Q: What does r²SCAN+rVV10 give for monoclinic CoAs2 (sheared by +1.5% between the [010] and [001] axes)?
A: The calculated min. direct gap is 0.292 eV.
When unstrained CoAs2 (P21/c) is measured, the band gap is 0.35 eV (thermal gap, approximate).